DFT results

At the r²SCAN level, P at the bcc Mo Σ13 (510)[001] symmetric tilt boundary (1 solute atom per 0.76 nm²) (remark: this method missed its lab check) shows a segregation energy from a substitutional site in bulk Mo (negative if bound) (most stable site) of -2.47 eV.